Calculated properties

crystal & symmetry & case & theory & result \\
\hline
Nb₈Ni₂PdSb₄ & I-42m & Hᵢ center & r2SCAN & interstitial hydrogen binding energy 0.03 eV; partial atomic volume of a single added H atom 2.8 Å3; change in total magnetization of the cell upon insertion of one H atom 0.00 μ_B \\
Fe₂Co₃ & I4/mmm & Hᵢ center & r2SCAN & interstitial hydrogen binding energy -0.61 eV; partial atomic volume of a single added H atom 2.5 Å3 \\
LaCuIn₄ & Cmcm & Hᵢ center & r2SCAN & interstitial hydrogen binding energy -0.35 eV; partial atomic volume of a single added H atom 4.3 Å3; change in total magnetization of the cell upon insertion of one H atom 0.00 μ_B \\
HfZrN₂ & R-3m & Hᵢ center & revTPSS & interstitial hydrogen binding energy -1.40 eV; partial atomic volume of a single added H atom 3.0 Å3; change in total magnetization of the cell upon insertion of one H atom 0.00 μ_B \\
Ba₃OsN₃ & P6₃/m & Hᵢ center & r2SCAN & interstitial hydrogen binding energy 0.99 eV; partial atomic volume of a single added H atom -3.4 Å3; change in total magnetization of the cell upon insertion of one H atom 1 μ_B \\
GaTi₃N₂ & P6₃/mmc & Hᵢ center & OFR2 & interstitial hydrogen binding energy -0.19 eV; partial atomic volume of a single added H atom 0.2 Å3; change in total magnetization of the cell upon insertion of one H atom 0.00 μ_B \\
aluminium diboride & P6/mmm & Hᵢ center & r2SCAN & interstitial hydrogen binding energy -1.95 eV; partial atomic volume of a single added H atom 4.5 Å3; change in total magnetization of the cell upon insertion of one H atom 0.00 μ_B \\
Ba₄Nb₂O₉ & P6₃/m & Hᵢ center & r2SCAN & interstitial hydrogen binding energy -1.47 eV; partial atomic volume of a single added H atom 1.1 Å3; change in total magnetization of the cell upon insertion of one H atom 1 μ_B \\
Ni₂₅Si₉ & P-3 & Hᵢ center & r2SCAN & interstitial hydrogen binding energy -0.08 eV; partial atomic volume of a single added H atom 1.8 Å3; change in total magnetization of the cell upon insertion of one H atom 0.00 μ_B \\
CaCu₄Al₈ & I4/mmm & Hᵢ center & r2SCAN & interstitial hydrogen binding energy -0.45 eV; partial atomic volume of a single added H atom 1.9 Å3; change in total magnetization of the cell upon insertion of one H atom 0.00 μ_B \\
Pd3Te2 & Cmcm & interstitial H & r2SCAN & interstitial hydrogen binding energy -0.34 eV; partial atomic volume of a single added H atom 6.4 Å3; change in total magnetization of the cell upon insertion of one H atom 0.00 μ_B \\
CaPd₅ & P6/mmm & Hᵢ center & r2SCAN & interstitial hydrogen binding energy 0.44 eV; partial atomic volume of a single added H atom -8.1 Å3; change in total magnetization of the cell upon insertion of one H atom 0.00 μ_B \\
niobium sesquioxide & C2/c & Hᵢ center & r2SCAN & interstitial hydrogen binding energy -0.73 eV; partial atomic volume of a single added H atom 2.4 Å3; change in total magnetization of the cell upon insertion of one H atom 0.00 μ_B \\
TaW3 & Immm & interstitial H & r2SCAN & interstitial hydrogen binding energy -0.33 eV; partial atomic volume of a single added H atom 3.0 Å3; change in total magnetization of the cell upon insertion of one H atom 0.00 μ_B \\
α-distrontium divanadate & P-1 & Hᵢ center & r2SCAN & interstitial hydrogen binding energy -0.41 eV; partial atomic volume of a single added H atom 1.2 Å3; change in total magnetization of the cell upon insertion of one H atom 1 μ_B \\
L12 titanium trialuminide & - & Hᵢ center & r2SCAN & interstitial hydrogen binding energy -0.69 eV; partial atomic volume of a single added H atom 1.8 Å3; change in total magnetization of the cell upon insertion of one H atom 0.00 μ_B \\
Ti₄AlC₃ & P6₃/mmc & Hᵢ center & r2SCAN & interstitial hydrogen binding energy 0.22 eV; partial atomic volume of a single added H atom 1.5 Å3; change in total magnetization of the cell upon insertion of one H atom 0.00 μ_B \\
Mn4Si7 & P-4c2 & interstitial H & r2SCAN & interstitial hydrogen binding energy -1.21 eV; partial atomic volume of a single added H atom 2.6 Å3; change in total magnetization of the cell upon insertion of one H atom 1 μ_B \\
Nb2B3 & Cmcm & interstitial H & r2SCAN & interstitial hydrogen binding energy -0.79 eV; partial atomic volume of a single added H atom 2.3 Å3; change in total magnetization of the cell upon insertion of one H atom 0.00 μ_B \\
Y₁₂Ni₆Ge & Im-3 & Hᵢ center & r2SCAN & interstitial hydrogen binding energy 0.93 eV; partial atomic volume of a single added H atom -1.7 Å3; change in total magnetization of the cell upon insertion of one H atom -2.97 μ_B \\
Ta₂Nb₃C₄ & C2/m & Hᵢ center & r2SCAN & interstitial hydrogen binding energy 0.08 eV; partial atomic volume of a single added H atom 0.2 Å3; change in total magnetization of the cell upon insertion of one H atom 0.00 μ_B \\
CoNiSi₄ & P4/mmm & Hᵢ center & r2SCAN & interstitial hydrogen binding energy -1.17 eV; partial atomic volume of a single added H atom 2.3 Å3; change in total magnetization of the cell upon insertion of one H atom 0.00 μ_B \\
MgV2Ga4 & I4/mmm & interstitial H & r2SCAN & interstitial hydrogen binding energy -0.29 eV; partial atomic volume of a single added H atom 1.9 Å3; change in total magnetization of the cell upon insertion of one H atom 0.00 μ_B \\
B1 strontium monotelluride & - & Hᵢ center & r2SCAN & interstitial hydrogen binding energy -1.75 eV; partial atomic volume of a single added H atom 1.6 Å3; change in total magnetization of the cell upon insertion of one H atom 0.99 μ_B \\